When OsAs4 (P21/c) is calculated with r2SCAN+rVV10, the energy of formation is -0.09 eV per atom.